Relaxed structures from a DFT study of these cases:
- a Si dangling bond (backed by three N) with added F near the interface of Si3N4 on GaN(1-100)
- a Si dangling bond (backed by three N) near the interface of Si3N4 on GaN(1-100)

They can include metastable forms and reference structures, such as a clean host or a free molecule. Learned potentials proposed many of the starting structures, and made any amorphous part.

A periodic cell (FGa80H17N150Si50), relaxed in r2SCAN:
298
Lattice="12.7344 0 0 0 10.3688 0 -0.7444 -0.0573 24.4299" pbc="T T T"
H 7.709 9.907 0.001
Ga 4.678 2.415 0.458
Ga 10.938 2.435 0.532
Ga 7.782 2.584 0.457
N 4.551 4.459 0.537
N 1.418 9.596 0.625
Ga 1.46 2.521 0.668
N 1.284 4.567 0.712
N 7.685 4.599 0.706
N 10.839 9.683 0.697
N 10.822 4.452 0.76
Ga 1.272 7.678 0.922
Ga 4.548 7.742 0.94
Ga 10.831 7.719 0.938
N 4.732 9.683 0.864
Ga 7.708 7.708 0.97
N 7.765 9.646 0.986
N 9.335 1.943 1.547
Ga 12.535 10.327 1.526
N 3.091 1.922 1.606
N 12.537 1.913 1.564
N 6.249 1.984 1.584
Ga 2.946 5.125 1.587
Ga 3.026 10.331 1.644
Ga 9.353 0.006 1.742
Ga 6.098 5.119 1.694
Ga 9.272 5.129 1.748
Ga 12.436 5.135 1.706
Ga 6.217 0.048 1.802
N 2.909 7.077 1.762
N 6.099 7.055 1.844
N 9.277 7.068 1.883
N 12.408 7.094 1.857
Ga 9.336 2.55 3.449
Ga 12.517 2.534 3.442
N 2.966 4.506 3.45
N 12.523 9.712 3.428
Ga 3.02 2.553 3.452
Ga 6.178 2.565 3.46
N 6.124 4.503 3.518
N 12.486 4.485 3.524
N 2.974 9.692 3.479
N 9.301 4.489 3.555
Ga 2.933 7.729 3.576
Ga 6.125 7.744 3.626
Ga 12.474 7.754 3.627
N 6.164 9.706 3.594
N 9.353 9.707 3.558
Ga 9.308 7.745 3.653
N 1.396 1.925 4.373
N 4.589 1.924 4.415
N 7.758 1.926 4.415
N 10.932 1.919 4.397
Ga 1.367 5.134 4.411
Ga 4.531 5.149 4.437
Ga 1.373 10.341 4.386
Ga 4.549 10.343 4.447
Ga 10.96 10.341 4.429
Ga 7.712 5.148 4.468
Ga 10.905 5.136 4.468
N 1.348 7.091 4.487
N 4.52 7.101 4.5
N 7.708 7.098 4.533
N 10.898 7.091 4.539
Ga 7.761 10.348 4.476
Ga 1.384 2.553 6.239
N 1.373 9.695 6.232
Ga 10.932 2.548 6.262
Ga 4.571 2.565 6.265
Ga 7.748 2.561 6.273
N 1.379 4.505 6.26
N 4.55 4.515 6.276
N 7.72 4.507 6.296
N 10.909 4.497 6.302
Ga 1.361 7.736 6.308
Ga 4.538 7.747 6.323
Ga 7.719 7.743 6.346
Ga 10.904 7.733 6.349
N 4.543 9.702 6.274
N 7.752 9.697 6.289
N 10.95 9.691 6.267
N -0.199 1.911 7.19
N 2.972 1.928 7.187
N 6.155 1.935 7.212
N 9.344 1.916 7.197
Ga -0.217 5.129 7.199
Ga 2.963 5.149 7.208
Ga 9.31 5.135 7.229
Ga 6.135 5.154 7.225
N 2.948 7.102 7.225
N 6.124 7.108 7.247
N 9.304 7.088 7.249
N 12.508 7.084 7.223
Ga -0.196 10.326 7.192
Ga 2.948 10.342 7.18
Ga 6.147 10.349 7.168
Ga 9.353 10.332 7.178
Ga 2.981 2.578 9.034
N -0.21 4.479 9.034
Ga -0.243 7.718 9.046
Ga 2.951 7.75 9.047
N -0.183 9.674 9.027
N 2.958 9.706 9.012
N 6.152 9.719 8.978
N 9.345 9.674 8.987
Ga -0.192 2.528 9.051
Ga 9.345 2.546 9.052
Ga 6.163 2.587 9.068
N 2.983 4.526 9.053
N 6.145 4.529 9.062
N 9.292 4.493 9.066
Ga 9.284 7.72 9.08
Ga 6.131 7.764 9.076
Ga 4.566 0.028 9.87
Ga 7.757 -0.023 9.876
Ga 10.91 5.088 9.95
N 10.89 7.04 9.939
N 1.351 7.086 9.946
Ga 10.935 10.282 9.914
N 1.418 1.902 9.991
N 7.76 1.939 9.999
N 10.947 1.868 9.97
N 4.554 1.987 10.009
Ga 1.377 5.126 9.963
Ga 7.709 5.15 10.044
Ga 4.576 5.17 10.015
N 4.533 7.122 9.981
N 7.693 7.1 10.039
Ga 1.396 10.317 9.995
N 7.761 9.68 11.643
N 4.616 9.775 11.641
N 10.949 9.579 11.695
Ga 1.459 2.518 11.836
Ga 10.975 2.45 11.827
N 10.9 4.392 11.752
N 1.407 4.462 11.785
Ga 10.832 7.637 11.761
Ga 1.297 7.729 11.75
Ga 4.489 7.817 11.78
Ga 7.801 2.593 11.861
Ga 4.566 2.669 11.872
N 7.661 4.545 11.905
N 4.611 4.615 11.881
Ga 7.651 7.756 11.895
N 1.432 9.687 11.855
Ga 6.227 0.047 12.543
N 6.174 1.968 12.649
N -0.302 6.949 12.626
Ga 9.361 10.14 12.627
Ga -0.236 4.952 12.707
N 2.859 7.098 12.701
N 9.383 1.731 12.792
N -0.096 1.845 12.751
Ga 9.334 4.957 12.788
Ga 2.944 5.164 12.762
N 9.27 6.94 12.768
Ga -0.227 10.239 12.758
Ga 3.139 10.332 12.765
N 6.002 7.368 12.934
N 3.035 1.925 12.979
Ga 6.124 5.297 13.041
H 6.165 2.144 13.656
N 3.843 9.169 14.143
H 11.967 9.897 14.147
Si 2.674 7.981 14.225
N 8.968 9.202 14.219
N -0.32 4.038 14.349
Si -0.293 7.404 14.293
N 9.296 3.883 14.371
N 3.17 4.348 14.414
Si 9.282 7.543 14.446
Si 5.456 8.557 14.356
N 6.371 9.974 14.371
Si 9.58 2.192 14.512
Si -0.108 2.378 14.459
Si 2.911 2.662 14.649
N 1.058 8.441 14.597
N 6.027 4.997 14.988
N 10.888 7.504 14.959
N 11.165 1.777 15.13
Si 7.874 10.046 15.19
N 1.399 2.148 15.394
N 0.299 6.273 15.415
Si 4.482 4.422 15.52
N 8.427 6.329 15.498
H 11.168 0.858 15.56
N 8.576 1.236 15.63
N 2.879 7.157 15.693
N 4.272 2.653 15.808
N 5.577 7.576 15.752
Si 9.18 4.687 15.856
Si -0.359 4.816 15.852
H 10.945 7.296 15.949
Si 6.765 6.311 16.035
Si 1.273 7.444 16.085
H 7.326 3.518 16.433
N 10.776 4.85 16.515
N 7.68 9.053 16.555
Si 4.198 7.116 16.689
H 6.703 8.817 16.697
N 2.225 0.118 16.89
N 8.242 3.569 16.88
N 4.277 5.374 16.977
Si 1.612 1.765 17.14
H 1.563 4.891 17.144
N 0.637 4.487 17.238
Si 8.642 1.894 17.299
Si 4.419 2.243 17.474
N 0.76 8.051 17.529
H 9.899 9.778 17.569
Si 1.022 9.733 17.836
N 6.61 6.265 17.907
N 12.026 9.959 17.941
N 4.781 0.599 18.027
Si 8.53 9.475 17.952
N 2.845 2.516 18.15
Si 10.862 5.34 18.124
N 3.858 8.106 18.081
Si 3.422 9.85 18.094
N 5.618 3.293 18.241
Si 5.37 5.093 18.248
N 7.735 0.675 18.311
N 0.228 1.998 18.272
N 10.091 2.124 18.282
N 10.9 7.036 18.3
Si 12.071 8.22 18.458
Si 11.489 1.053 18.709
Si 0.363 3.695 18.735
F 2.24 6.244 18.825
Si 6.206 0.278 19.03
N 9.327 5.135 18.976
N 8.468 8.086 18.969
N 11.57 4.224 19.249
N 2.077 9.837 19.227
Si 6.87 7.516 19.28
Si 9.957 3.525 19.418
Si 9.539 6.842 19.39
Si 3.472 7.055 19.438
N 6.047 9.01 19.423
N 4.732 5.849 19.704
Si 5.794 2.774 19.91
Si 2.753 2.86 19.877
H 7.51 4.352 19.892
N 1.537 4.106 19.958
N -0.153 8.363 20.07
H 5.367 8.947 20.177
N 11.035 0.451 20.365
N 6.009 1.176 20.512
N 4.31 3.266 20.507
Si 1.474 8.927 20.514
N 6.96 3.841 20.587
N 2.827 7.841 20.822
N 9.453 2.832 20.941
N 2.13 1.784 21.032
H 12.078 3.345 20.963
N 9.974 6.882 21.012
N 6.876 7.212 21.004
Si 4.763 4.798 21.118
H 10.685 6.174 21.218
Si 11.865 9.498 21.166
H 7.046 6.257 21.284
H 2.795 1.132 21.426
Si 1.734 4.961 21.474
Si 10.619 1.704 21.561
N -0.632 2.521 21.553
N 0.687 9.768 21.809
Si 8.023 3.232 21.882
N 3.336 5.211 21.884
Si 0.958 2.31 22.163
Si 5.882 1.006 22.3
N 1.147 6.382 22.355
Si 9.78 7.82 22.392
Si 6.931 8.258 22.446
H 11.557 3.886 22.484
Si 2.611 7.442 22.511
N 10.975 9.052 22.537
N 8.508 9.025 22.645
N 1.214 3.906 22.687
N 5.569 4.842 22.69
N 5.731 9.578 22.667
N 7.114 2.099 22.909
N 8.439 4.602 22.862
N 11.444 4.833 22.87
N 2.678 9.173 23.119
N 10.136 1.316 23.201
N 4.424 1.248 23.309
Si 0.321 5.189 23.439
Si 4.061 5.282 23.439
Si 9.828 10.015 23.39
Si 1.202 10.066 23.389
Si 6.982 5.327 23.53
Si 4.176 9.914 23.538
N 1.007 1.374 23.573
Si 9.945 5.15 23.587
N 9.889 6.814 23.739
N 3.734 6.915 23.69
N 6.886 7.025 23.653
H 0.015 6.793 24.1

A periodic cell (FGa80H17N150Si50, charge +2), relaxed in r2SCAN:
298
Lattice="12.7344 0 0 0 10.3688 0 -0.7444 -0.0573 24.4299" pbc="T T T"
H 7.718 9.914 0.002
Ga 4.685 2.413 0.474
Ga 7.786 2.586 0.47
N 4.55 4.458 0.542
Ga 10.941 2.444 0.551
N 1.417 9.597 0.614
Ga 1.462 2.519 0.69
N 1.291 4.565 0.696
N 7.687 4.602 0.704
N 10.842 9.688 0.694
N 10.827 4.458 0.751
Ga 1.271 7.684 0.929
Ga 4.56 7.739 0.93
Ga 10.828 7.726 0.945
N 4.74 9.682 0.858
Ga 7.712 7.712 0.977
N 7.771 9.649 0.985
N 9.339 1.946 1.548
Ga 12.534 10.329 1.535
N 3.095 1.92 1.609
N 12.541 1.914 1.565
N 6.254 1.982 1.585
Ga 2.947 5.125 1.596
Ga 9.354 0.009 1.749
Ga 6.105 5.119 1.704
Ga 12.439 5.135 1.71
N 2.913 7.078 1.741
Ga 3.035 10.33 1.654
Ga 6.224 0.046 1.809
Ga 9.275 5.131 1.754
N 6.101 7.054 1.837
N 12.414 7.095 1.846
N 9.279 7.069 1.882
N 2.967 4.504 3.447
N 12.526 9.71 3.424
Ga 9.338 2.549 3.457
Ga 12.521 2.533 3.451
Ga 3.023 2.551 3.46
Ga 6.181 2.562 3.467
N 6.126 4.5 3.518
N 12.49 4.484 3.519
N 2.977 9.687 3.476
N 9.305 4.487 3.553
Ga 2.938 7.726 3.572
Ga 6.127 7.742 3.627
Ga 12.477 7.753 3.627
N 6.167 9.703 3.593
N 9.356 9.706 3.558
Ga 9.309 7.745 3.656
N 1.4 1.922 4.373
N 4.592 1.92 4.415
N 7.761 1.923 4.415
N 10.935 1.917 4.397
Ga 1.369 5.132 4.413
Ga 4.534 5.146 4.438
Ga 1.376 10.339 4.386
Ga 4.553 10.34 4.449
Ga 10.962 10.339 4.43
Ga 7.716 5.146 4.47
Ga 10.908 5.135 4.469
N 1.353 7.089 4.478
N 4.521 7.097 4.493
N 7.71 7.095 4.529
N 10.902 7.089 4.533
Ga 7.763 10.345 4.479
Ga 1.387 2.551 6.239
N 1.375 9.692 6.229
Ga 10.935 2.545 6.263
Ga 4.574 2.561 6.266
Ga 7.75 2.557 6.273
N 1.38 4.502 6.257
N 4.551 4.511 6.274
N 7.723 4.503 6.295
N 10.912 4.494 6.299
Ga 1.363 7.734 6.303
Ga 4.539 7.744 6.319
Ga 7.72 7.74 6.343
Ga 10.907 7.731 6.345
N 4.545 9.698 6.273
N 7.753 9.693 6.29
N 10.953 9.688 6.266
N -0.197 1.909 7.188
N 2.974 1.924 7.186
N 6.158 1.93 7.212
N 9.346 1.913 7.197
Ga -0.215 5.127 7.195
Ga 2.964 5.146 7.204
Ga 9.312 5.132 7.224
Ga 6.137 5.15 7.22
N 2.949 7.098 7.22
N 6.125 7.103 7.243
N 9.306 7.084 7.244
N 12.51 7.082 7.218
Ga -0.193 10.325 7.188
Ga 2.95 10.339 7.175
Ga 6.15 10.345 7.166
Ga 9.355 10.329 7.173
Ga -0.19 2.529 9.044
Ga 9.346 2.544 9.046
Ga 2.983 2.576 9.028
N -0.21 4.479 9.033
Ga -0.241 7.719 9.037
Ga 2.95 7.748 9.038
N -0.18 9.674 9.028
N 2.96 9.703 9.01
N 6.154 9.715 8.981
N 9.348 9.671 8.986
Ga 6.163 2.583 9.062
N 2.984 4.524 9.052
N 6.145 4.524 9.06
N 9.293 4.49 9.065
Ga 9.287 7.718 9.069
Ga 6.13 7.76 9.066
Ga 4.564 0.026 9.862
Ga 10.911 5.089 9.939
N 10.89 7.041 9.936
N 1.351 7.086 9.945
Ga 7.761 10.342 9.865
Ga 10.939 10.285 9.903
N 1.419 1.904 9.99
N 7.762 1.934 10
N 10.949 1.869 9.968
N 4.555 1.983 10.008
Ga 1.379 5.128 9.954
Ga 7.709 5.144 10.031
Ga 4.576 5.166 10.006
N 4.533 7.117 9.976
N 7.694 7.095 10.034
Ga 1.399 10.32 9.985
N 7.765 9.674 11.645
N 4.614 9.77 11.64
Ga 10.832 7.646 11.746
Ga 1.298 7.736 11.739
N 10.949 9.585 11.695
Ga 1.461 2.527 11.824
Ga 10.98 2.459 11.813
N 10.901 4.401 11.751
N 1.408 4.472 11.784
Ga 4.484 7.812 11.763
Ga 7.796 2.592 11.85
Ga 4.566 2.668 11.861
N 7.659 4.543 11.902
N 4.611 4.615 11.881
Ga 7.645 7.746 11.873
N 1.435 9.692 11.855
Ga 6.222 0.05 12.514
N -0.312 6.969 12.634
Ga 9.365 10.157 12.602
N -0.095 1.861 12.747
N 6.173 1.963 12.652
Ga -0.233 4.968 12.695
N 2.856 7.107 12.705
Ga -0.221 10.259 12.741
N 9.385 1.735 12.794
Ga 9.332 4.948 12.772
Ga 2.945 5.169 12.756
N 9.271 6.938 12.776
Ga 3.138 10.334 12.758
N 6 7.361 12.932
N 3.038 1.926 12.975
Ga 6.123 5.281 13.029
H 6.163 2.148 13.657
H 11.982 9.922 14.137
Si 2.676 7.989 14.224
N 3.861 9.168 14.153
N 8.928 9.195 14.212
N -0.308 4.059 14.344
Si -0.301 7.468 14.279
Si 5.46 8.513 14.331
N 6.408 9.928 14.339
Si -0.101 2.395 14.448
N 9.292 3.889 14.373
N 3.169 4.352 14.413
Si 9.263 7.515 14.438
Si 9.593 2.203 14.503
Si 2.917 2.664 14.633
N 1.065 8.467 14.609
N 6.03 4.989 14.989
N 10.873 7.649 14.964
N 11.172 1.798 15.134
Si 7.867 10.067 15.215
N 1.403 2.155 15.383
N 0.226 6.326 15.421
Si 4.481 4.42 15.515
N 8.422 6.334 15.508
H 11.185 0.878 15.56
N 8.594 1.235 15.638
N 2.861 7.14 15.688
N 4.282 2.649 15.796
Si -0.376 4.836 15.839
N 5.579 7.571 15.756
Si 9.177 4.69 15.854
Si 6.751 6.291 16.036
H 10.934 7.593 15.978
Si 1.26 7.458 16.085
H 7.315 3.511 16.432
N 10.766 4.856 16.511
N 7.671 9.085 16.576
Si 4.187 7.112 16.684
H 6.715 8.749 16.673
N 2.227 0.118 16.886
N 8.233 3.562 16.876
N 4.274 5.372 16.978
Si 1.616 1.766 17.115
H 1.567 4.9 17.116
N 0.633 4.515 17.217
Si 8.646 1.893 17.313
Si 4.426 2.241 17.458
N 0.765 8.056 17.539
H 9.9 9.785 17.587
Si 1.027 9.738 17.838
N 6.606 6.262 17.914
N 4.787 0.601 18.018
Si 8.531 9.48 17.973
N 12.03 9.962 17.952
N 2.847 2.519 18.126
Si 10.859 5.354 18.116
N 3.855 8.107 18.073
Si 3.429 9.852 18.086
N 5.621 3.294 18.24
N 7.737 0.684 18.319
N 0.23 2.01 18.253
N 10.091 2.127 18.29
Si 5.363 5.098 18.255
N 10.901 7.047 18.303
Si 12.08 8.222 18.473
Si 11.5 1.065 18.701
Si 0.359 3.709 18.702
F 2.234 6.257 18.837
Si 6.199 0.277 19.032
N 9.325 5.14 18.968
N 8.463 8.085 18.969
N 11.572 4.233 19.238
N 2.087 9.85 19.226
Si 6.864 7.515 19.284
Si 9.96 3.539 19.422
Si 9.539 6.848 19.395
Si 3.475 7.066 19.436
N 6.039 9.01 19.423
N 4.723 5.853 19.717
Si 2.756 2.869 19.84
Si 5.807 2.767 19.904
N 1.535 4.109 19.927
H 7.499 4.371 19.901
N -0.143 8.367 20.085
H 5.392 8.955 20.208
N 11.061 0.48 20.373
N 6.013 1.176 20.511
N 4.308 3.269 20.474
Si 1.486 8.942 20.514
N 6.953 3.848 20.591
N 2.835 7.844 20.826
N 9.459 2.849 20.946
H -0.615 3.308 20.901
N 2.167 1.801 21.032
N 9.974 6.888 21.012
N 6.878 7.219 21.006
Si 4.777 4.79 21.121
H 10.68 6.177 21.226
Si 11.876 9.506 21.177
H 7.049 6.266 21.293
H 2.861 1.187 21.444
Si 1.716 4.97 21.434
N -0.603 2.499 21.515
Si 10.609 1.716 21.575
N 0.7 9.796 21.809
Si 8.02 3.241 21.89
N 3.316 5.093 21.907
Si 0.977 2.293 22.159
Si 5.889 1.011 22.305
H 11.54 3.947 22.427
N 1.196 6.382 22.363
Si 9.776 7.829 22.391
Si 6.935 8.269 22.448
Si 2.621 7.5 22.523
N 10.978 9.058 22.533
N 1.133 3.92 22.627
N 8.511 9.039 22.638
N 5.565 4.853 22.691
N 5.734 9.585 22.664
N 11.432 4.87 22.843
N 7.118 2.106 22.908
N 8.435 4.616 22.856
N 2.684 9.194 23.118
N 10.148 1.325 23.203
N 4.425 1.261 23.301
Si 9.832 10.023 23.397
Si 1.207 10.081 23.402
Si 0.303 5.216 23.454
Si 4.057 5.265 23.453
Si 6.982 5.333 23.537
Si 4.189 9.929 23.544
N 1.028 1.392 23.577
Si 9.935 5.162 23.589
N 9.881 6.826 23.739
N 3.735 6.908 23.663
N 6.888 7.032 23.653
H -0.017 6.766 24.099

A periodic cell (FGa80H17N150Si50, charge +1, net moment 1 μB), relaxed in r2SCAN:
298
Lattice="12.7344 0 0 0 10.3688 0 -0.7444 -0.0573 24.4299" pbc="T T T"
H 7.713 9.908 0.002
Ga 4.68 2.416 0.458
Ga 10.941 2.438 0.534
Ga 7.784 2.585 0.458
N 4.552 4.46 0.533
N 1.421 9.598 0.62
Ga 1.463 2.523 0.667
N 1.286 4.568 0.707
N 7.687 4.599 0.704
N 10.842 9.686 0.696
N 10.824 4.453 0.757
Ga 1.274 7.68 0.919
Ga 4.55 7.743 0.939
Ga 10.833 7.721 0.938
N 4.734 9.683 0.862
Ga 7.71 7.708 0.973
N 7.768 9.646 0.987
N 9.338 1.943 1.546
Ga 12.538 10.329 1.523
N 3.092 1.922 1.605
N 12.54 1.913 1.562
N 6.251 1.983 1.582
Ga 2.947 5.126 1.583
Ga 3.028 10.332 1.642
Ga 9.354 0.006 1.741
Ga 6.099 5.118 1.691
Ga 9.274 5.129 1.745
Ga 12.438 5.136 1.702
Ga 6.218 0.048 1.8
N 2.91 7.077 1.758
N 6.1 7.054 1.843
N 9.28 7.067 1.882
N 12.412 7.094 1.853
Ga 9.338 2.548 3.446
Ga 12.52 2.533 3.438
Ga 3.022 2.551 3.448
N 2.968 4.504 3.447
N 12.525 9.71 3.426
Ga 6.18 2.563 3.457
N 6.125 4.5 3.515
N 12.489 4.484 3.521
N 2.976 9.69 3.477
N 9.304 4.487 3.553
Ga 2.935 7.727 3.572
Ga 6.127 7.742 3.623
Ga 9.31 7.744 3.65
Ga 12.477 7.753 3.623
N 6.167 9.704 3.593
N 9.355 9.705 3.558
N 1.399 1.923 4.372
N 4.591 1.921 4.414
N 7.761 1.923 4.414
N 10.935 1.918 4.396
Ga 1.369 5.132 4.405
Ga 4.532 5.146 4.43
Ga 1.375 10.34 4.38
Ga 4.551 10.34 4.442
Ga 10.963 10.339 4.423
Ga 7.714 5.145 4.461
Ga 10.908 5.134 4.462
N 1.35 7.089 4.485
N 4.521 7.098 4.497
N 7.71 7.094 4.53
N 10.901 7.088 4.536
Ga 7.763 10.345 4.471
Ga 1.387 2.551 6.232
N 1.375 9.693 6.231
Ga 10.935 2.545 6.255
Ga 4.573 2.561 6.259
Ga 7.75 2.557 6.266
N 1.38 4.503 6.257
N 4.551 4.511 6.274
N 7.723 4.503 6.293
N 10.912 4.494 6.299
Ga 1.363 7.734 6.301
Ga 4.539 7.744 6.316
Ga 7.721 7.74 6.338
Ga 10.907 7.731 6.341
N 4.545 9.698 6.273
N 7.754 9.693 6.289
N 10.954 9.688 6.266
N -0.197 1.909 7.189
N 2.974 1.925 7.186
N 6.158 1.929 7.211
N 9.346 1.913 7.196
Ga -0.214 5.127 7.191
Ga 2.964 5.146 7.199
Ga 6.137 5.149 7.215
Ga 9.313 5.131 7.219
N 2.949 7.098 7.223
N 6.126 7.102 7.243
N 9.306 7.083 7.245
N 12.51 7.082 7.222
Ga -0.193 10.325 7.185
Ga 2.95 10.34 7.171
Ga 6.15 10.345 7.16
Ga 9.357 10.329 7.167
Ga -0.188 2.529 9.042
Ga 9.347 2.542 9.043
Ga 2.983 2.576 9.026
N -0.209 4.48 9.033
Ga -0.24 7.718 9.037
Ga 2.95 7.748 9.037
N -0.179 9.674 9.029
N 2.961 9.703 9.009
N 6.155 9.713 8.979
N 9.352 9.669 8.984
Ga 6.163 2.58 9.059
N 2.985 4.523 9.051
N 6.145 4.522 9.058
N 9.295 4.488 9.064
Ga 9.289 7.716 9.065
Ga 6.13 7.758 9.062
Ga 4.565 0.025 9.858
Ga 10.913 5.086 9.939
N 10.89 7.04 9.937
N 1.351 7.087 9.948
Ga 7.763 10.339 9.857
Ga 10.941 10.284 9.902
N 1.421 1.905 9.991
N 7.763 1.93 10
N 10.95 1.868 9.97
N 4.556 1.981 10.008
Ga 1.38 5.127 9.955
Ga 7.71 5.138 10.027
Ga 4.577 5.163 10.004
N 4.534 7.115 9.974
N 7.696 7.09 10.03
Ga 1.401 10.321 9.985
N 7.771 9.664 11.637
N 4.618 9.767 11.636
Ga 10.832 7.643 11.745
Ga 1.299 7.737 11.743
N 10.952 9.583 11.698
Ga 1.464 2.529 11.827
Ga 10.986 2.459 11.816
N 10.905 4.4 11.752
N 1.409 4.475 11.784
Ga 4.483 7.808 11.761
Ga 7.797 2.586 11.851
Ga 4.564 2.664 11.864
N 7.659 4.536 11.898
N 4.612 4.61 11.878
Ga 7.643 7.734 11.863
N 1.439 9.692 11.854
Ga 6.228 0.042 12.503
N -0.316 6.972 12.636
Ga 9.366 10.16 12.587
N 6.174 1.953 12.654
Ga -0.231 4.969 12.704
N 2.858 7.108 12.705
Ga -0.213 10.267 12.744
N 9.387 1.729 12.796
N -0.092 1.868 12.751
Ga 9.332 4.932 12.774
Ga 2.948 5.167 12.759
N 9.272 6.925 12.775
Ga 3.144 10.332 12.761
N 6.003 7.35 12.922
N 3.038 1.922 12.977
Ga 6.123 5.271 13.033
H 6.165 2.141 13.659
H 11.991 9.939 14.14
Si 2.682 7.989 14.229
N 3.878 9.163 14.15
N 8.906 9.179 14.204
Si -0.305 7.49 14.276
Si 5.47 8.491 14.325
N 6.451 9.892 14.318
N 9.289 3.877 14.371
N -0.301 4.067 14.351
N 3.172 4.348 14.41
Si 9.249 7.479 14.439
Si 9.595 2.194 14.511
Si -0.094 2.403 14.46
Si 2.915 2.661 14.645
N 1.07 8.472 14.6
N 10.855 7.745 14.94
N 6.032 4.981 14.983
N 11.177 1.797 15.131
Si 7.873 10.072 15.252
N 1.403 2.158 15.391
N 0.185 6.35 15.427
Si 4.483 4.413 15.517
N 8.42 6.317 15.498
H 11.197 0.905 15.611
N 8.607 1.224 15.647
N 2.853 7.133 15.685
N 5.577 7.56 15.748
N 4.279 2.645 15.8
Si 9.173 4.666 15.863
Si -0.38 4.845 15.85
Si 6.749 6.282 16.045
H 10.917 7.777 15.957
Si 1.252 7.46 16.085
H 7.31 3.503 16.452
N 10.759 4.858 16.509
N 7.684 9.067 16.585
Si 4.182 7.108 16.685
H 6.726 8.739 16.686
N 2.224 0.124 16.885
N 8.235 3.555 16.881
N 4.279 5.369 16.969
Si 1.615 1.771 17.14
H 1.566 4.906 17.122
N 0.631 4.523 17.223
Si 8.652 1.897 17.336
Si 4.421 2.244 17.472
N 0.759 8.063 17.532
H 9.894 9.786 17.602
Si 1.024 9.744 17.841
N 6.612 6.255 17.899
N 12.027 9.97 17.939
N 4.785 0.599 18.016
Si 8.526 9.483 17.995
N 2.848 2.526 18.142
Si 10.853 5.362 18.117
N 3.855 8.109 18.066
Si 3.423 9.854 18.088
N 5.621 3.293 18.236
Si 5.367 5.089 18.25
N 7.734 0.684 18.327
N 0.23 2.017 18.262
N 10.101 2.136 18.289
N 10.89 7.059 18.29
Si 12.073 8.229 18.471
Si 11.499 1.064 18.72
Si 0.366 3.719 18.725
F 2.251 6.25 18.81
Si 6.194 0.281 19.039
N 9.324 5.147 18.971
N 8.456 8.083 18.981
N 11.573 4.249 19.235
N 2.083 9.846 19.224
Si 6.857 7.511 19.292
Si 9.968 3.544 19.429
Si 9.539 6.85 19.4
Si 3.474 7.064 19.435
N 6.035 9.009 19.425
N 4.742 5.864 19.698
Si 5.795 2.779 19.911
Si 2.753 2.872 19.873
N 1.54 4.12 19.946
H 7.516 4.352 19.889
N -0.147 8.369 20.074
H 5.38 8.954 20.204
N 11.037 0.455 20.364
N 5.998 1.179 20.512
N 4.311 3.282 20.495
Si 1.482 8.938 20.517
N 6.966 3.84 20.583
N 2.832 7.848 20.817
N 9.461 2.844 20.942
N 2.139 1.793 21.027
H 12.084 3.367 20.974
N 9.985 6.889 21.014
N 6.875 7.212 21.011
Si 4.766 4.809 21.118
H 10.697 6.182 21.221
Si 11.869 9.504 21.171
H 7.048 6.258 21.293
H 2.818 1.163 21.434
N -0.623 2.524 21.534
Si 1.734 4.973 21.469
Si 10.625 1.712 21.562
N 0.691 9.782 21.806
Si 8.026 3.236 21.884
N 3.337 5.222 21.877
Si 0.964 2.316 22.158
Si 5.882 1.009 22.305
N 1.147 6.392 22.349
Si 9.785 7.825 22.397
H 11.556 3.888 22.491
Si 2.615 7.446 22.509
Si 6.935 8.262 22.453
N 10.98 9.057 22.54
N 8.512 9.029 22.644
N 1.213 3.915 22.678
N 5.57 4.846 22.686
N 5.734 9.581 22.665
N 7.117 2.102 22.906
N 8.44 4.608 22.859
N 11.444 4.838 22.863
N 2.68 9.177 23.113
N 10.141 1.322 23.198
N 4.424 1.251 23.307
Si 0.322 5.197 23.436
Si 4.061 5.285 23.437
Si 9.832 10.021 23.39
Si 1.206 10.073 23.388
Si 6.983 5.329 23.531
Si 4.177 9.915 23.537
N 1.012 1.382 23.569
Si 9.946 5.153 23.586
N 9.893 6.817 23.739
N 3.735 6.918 23.688
N 6.888 7.027 23.656
H 0.014 6.791 24.099
